Simulation summary

## CaGa4O7 in C2/c, uniaxial [010] strain of +1.5%
GLLB-SC results
remark: doubtful
hole mass (harmonic mean over directions): 2.063 m_e

## HgPbZn2S3Se in Cm
r2SCAN results
hole mass (harmonic mean over directions): 0.522 m_e

## Al6Te2Se3S in P3m1, -1% (0001) biaxial strain
TM results
hole mass (harmonic mean over directions): 0.329 m_e

## beryllium telluride (BeTe) in P-3m1
rev-vdW-DF2 results
hole mass (harmonic mean over directions): 0.357 m_e

## NaBaTiBiO6 in F-43m, +1% equibiaxial strain in (001), other strain components zero
HSE06 results
remark: doubtful
hole mass (harmonic mean over directions): 1.288 m_e

## C14H14Cl2HgN2O in P-1, at a pressure of 3 GPa
rVV10 results
remark: doubtful
hole mass (harmonic mean over directions): 6.435 m_e

## C5FeO5 in C2/c
r²SCAN+D3(BJ) results
remark: doubtful
hole mass (harmonic mean over directions): 6.390 m_e

## lead(II) carbonate (PbCO3) in Pmmn, at a pressure of 4 GPa
LDA results
remark: doubtful
hole mass (harmonic mean over directions): 2.381 m_e

## CaNa2I4 in C2/m
PBEsol results
remark: doubtful
hole mass (harmonic mean over directions): 0.946 m_e

## Pb4SbBr5 in C2/m, on the lattice of Ba4SbBr5
PBEsol results
hole mass (harmonic mean over directions): 0.344 m_e

## MgSc2SiO6 in R-3
TASK results
remark: doubtful
hole mass (harmonic mean over directions): 1.226 m_e

## KYIn2I6 in R3
PBEsol results
hole mass (harmonic mean over directions): 0.761 m_e